{"compound": "trigonal Sr3Te2S", "space_group": "P-3m1, trigonal", "method": "r2SCAN+rVV10 shifted to the HSE06 gap", "theoretical onset above band gap [eV]": 0.73, "onset of direct absorption at 10 per μm [eV]": 3.45, "direct absorption at 589 nm [per μm]": 0.00, "efficiency of an ideal solar cell 0.5 μm thick by direct absorption [%]": 2.3}
{"compound": "monoclinic Yb2Si5N8", "space_group": "Cc, monoclinic", "method": "r2SCAN shifted to the HSE06 gap", "theoretical onset above band gap [eV]": 0.13, "onset of direct absorption at 10 per μm [eV]": 2.96, "direct absorption at 589 nm [per μm]": 0.00, "efficiency of an ideal solar cell 0.5 μm thick by direct absorption [%]": 15.9}
{"compound": "rhombohedral Ag3BiS3", "space_group": "R3c, rhombohedral", "method": "r2SCAN shifted to the HSE06 gap", "theoretical onset above band gap [eV]": 0.78, "onset of direct absorption at 10 per μm [eV]": 2.81, "direct absorption at 589 nm [per μm]": 0.00, "efficiency of an ideal solar cell 0.5 μm thick by direct absorption [%]": 10.1}
{"compound": "RbMnTiCl6", "space_group": "C2/c", "method": "r2SCAN+U+rVV10 shifted to the HSE06 gap", "theoretical onset above band gap [eV]": 0.26, "onset of direct absorption at 10 per μm [eV]": 4.83, "direct absorption at 589 nm [per μm]": 0.00, "efficiency of an ideal solar cell 0.5 μm thick by direct absorption [%]": 2.4}
{"compound": "triclinic NbS2I2", "space_group": "P-1, triclinic", "method": "r2SCAN+rVV10 shifted to the HSE06 gap", "theoretical onset above band gap [eV]": 0.32, "onset of direct absorption at 10 per μm [eV]": 3.19, "direct absorption at 589 nm [per μm]": 0.00, "efficiency of an ideal solar cell 0.5 μm thick by direct absorption [%]": 11.3}
{"compound": "tetragonal Na4USe5", "space_group": "I4/m, tetragonal", "method": "r2SCAN shifted to the HSE06 gap+SOC", "theoretical onset above band gap [eV]": 0.11, "onset of direct absorption at 10 per μm [eV]": 1.56, "direct absorption at 589 nm [per μm]": 8.7, "efficiency of an ideal solar cell 0.5 μm thick by direct absorption [%]": 29.3}
{"compound": "rhombohedral Bi2ZnMnO6", "space_group": "R3, rhombohedral", "method": "r2SCAN+U shifted to the HSE06 gap", "theoretical onset above band gap [eV]": 0.20, "onset of direct absorption at 10 per μm [eV]": 3.44, "direct absorption at 589 nm [per μm]": 0.00, "efficiency of an ideal solar cell 0.5 μm thick by direct absorption [%]": 7.6}
{"compound": "Ho3NSe3", "space_group": "C2/c", "method": "r2SCAN shifted to the HSE06 gap", "remark": "4f levels left out", "theoretical onset above band gap [eV]": 0.64, "onset of direct absorption at 10 per μm [eV]": 3.40, "direct absorption at 589 nm [per μm]": 0.00, "efficiency of an ideal solar cell 0.5 μm thick by direct absorption [%]": 4.7}
{"compound": "Bi2MnInO6", "space_group": "P1", "method": "r2SCAN+U shifted to the HSE06 gap", "theoretical onset above band gap [eV]": 0.18, "onset of direct absorption at 10 per μm [eV]": 4.14, "direct absorption at 589 nm [per μm]": 0.00, "efficiency of an ideal solar cell 0.5 μm thick by direct absorption [%]": 8.1}
{"compound": "triclinic Hg2SbF5", "space_group": "P1, triclinic", "method": "r2SCAN+rVV10 shifted to the HSE06 gap", "theoretical onset above band gap [eV]": 0.04, "onset of direct absorption at 10 per μm [eV]": 3.33, "direct absorption at 589 nm [per μm]": 0.00, "efficiency of an ideal solar cell 0.5 μm thick by direct absorption [%]": 3.0}
{"compound": "trigonal SrGeIrO6", "space_group": "P-31c, trigonal", "method": "r2SCAN shifted to the HSE06 gap", "theoretical onset above band gap [eV]": 0.12, "onset of direct absorption at 10 per μm [eV]": 2.11, "efficiency of an ideal solar cell 0.5 μm thick by direct absorption [%]": 23.8}
{"compound": "Cs2Sc2US6", "space_group": "C2/m", "method": "r2SCAN+rVV10 shifted to the HSE06 gap", "theoretical onset above band gap [eV]": 0.15, "onset of direct absorption at 10 per μm [eV]": 4.55, "direct absorption at 589 nm [per μm]": 0.00, "efficiency of an ideal solar cell 0.5 μm thick by direct absorption [%]": 8.6}
{"compound": "monoclinic LiPtF5", "space_group": "C2/c, monoclinic", "method": "r2SCAN shifted to the HSE06 gap", "theoretical onset above band gap [eV]": 0.80, "onset of direct absorption at 10 per μm [eV]": 3.63, "direct absorption at 589 nm [per μm]": 0.00, "efficiency of an ideal solar cell 0.5 μm thick by direct absorption [%]": 3.1}
{"compound": "RbLiPuS3", "space_group": "Cmcm", "method": "r2SCAN+rVV10 shifted to the HSE06 gap", "theoretical onset above band gap [eV]": 0.60, "onset of direct absorption at 10 per μm [eV]": 2.24, "direct absorption at 589 nm [per μm]": 0.16, "efficiency of an ideal solar cell 0.5 μm thick by direct absorption [%]": 13.5}
{"compound": "Li3CeCl7", "space_group": "Cm", "method": "r2SCAN+rVV10 shifted to the HSE06 gap", "theoretical onset above band gap [eV]": 0.05, "onset of direct absorption at 10 per μm [eV]": 2.82, "direct absorption at 589 nm [per μm]": 0.00, "efficiency of an ideal solar cell 0.5 μm thick by direct absorption [%]": 10.3}
{"compound": "monoclinic Na3PaSn2Se6", "space_group": "C2/m, monoclinic", "method": "r2SCAN+rVV10 shifted to the HSE06 gap", "theoretical onset above band gap [eV]": 0.37, "onset of direct absorption at 10 per μm [eV]": 2.43, "direct absorption at 589 nm [per μm]": 0.96, "efficiency of an ideal solar cell 0.5 μm thick by direct absorption [%]": 17.7}
{"compound": "orthorhombic Ba2BiAlS5", "space_group": "Cmc2_1, orthorhombic", "method": "r2SCAN shifted to the HSE06 gap+SOC", "theoretical onset above band gap [eV]": 0.19, "onset of direct absorption at 10 per μm [eV]": 2.83, "direct absorption at 589 nm [per μm]": 0.00, "efficiency of an ideal solar cell 0.5 μm thick by direct absorption [%]": 11.4}
{"compound": "K3Pr2HoTe6", "space_group": "C2/m", "method": "r2SCAN+rVV10 shifted to the HSE06 gap", "remark": "4f levels left out", "theoretical onset above band gap [eV]": 0.80, "onset of direct absorption at 10 per μm [eV]": 2.80, "direct absorption at 589 nm [per μm]": 0.00, "efficiency of an ideal solar cell 0.5 μm thick by direct absorption [%]": 6.1}
{"compound": "Na5EuNbP4", "space_group": "Cc", "method": "r2SCAN shifted to the HSE06 gap", "theoretical onset above band gap [eV]": 0.17, "onset of direct absorption at 10 per μm [eV]": 1.71, "direct absorption at 589 nm [per μm]": 8.4, "efficiency of an ideal solar cell 0.5 μm thick by direct absorption [%]": 27.5}
{"compound": "monoclinic K2PbZrS4", "space_group": "P2/m, monoclinic", "method": "r2SCAN+rVV10 shifted to the HSE06 gap", "theoretical onset above band gap [eV]": 0.98, "onset of direct absorption at 10 per μm [eV]": 2.56, "direct absorption at 589 nm [per μm]": 1.0, "efficiency of an ideal solar cell 0.5 μm thick by direct absorption [%]": 10.2}
{"compound": "orthorhombic Y2MnS4", "space_group": "Cmc2_1, orthorhombic", "method": "r2SCAN shifted to the HSE06 gap", "theoretical onset above band gap [eV]": 0.56, "onset of direct absorption at 10 per μm [eV]": 3.47, "direct absorption at 589 nm [per μm]": 0.00, "efficiency of an ideal solar cell 0.5 μm thick by direct absorption [%]": 9.4}
{"compound": "GdInPo2", "space_group": "R-3m", "method": "r2SCAN+rVV10 shifted to the HSE06 gap", "theoretical onset above band gap [eV]": 0.86, "onset of direct absorption at 10 per μm [eV]": 1.89, "direct absorption at 589 nm [per μm]": 17, "efficiency of an ideal solar cell 0.5 μm thick by direct absorption [%]": 0.3}
{"compound": "BiMnS2Br", "space_group": "C2/m", "method": "r2SCAN shifted to the HSE06 gap", "theoretical onset above band gap [eV]": 0.33, "onset of direct absorption at 10 per μm [eV]": 3.12, "direct absorption at 589 nm [per μm]": 0.00, "efficiency of an ideal solar cell 0.5 μm thick by direct absorption [%]": 6.4}
{"compound": "tetragonal Ca8AuAs5", "space_group": "I-4, tetragonal", "method": "r2SCAN+rVV10 shifted to the HSE06 gap", "theoretical onset above band gap [eV]": 0.21, "onset of direct absorption at 10 per μm [eV]": 1.73, "direct absorption at 589 nm [per μm]": 20, "efficiency of an ideal solar cell 0.5 μm thick by direct absorption [%]": 24.9}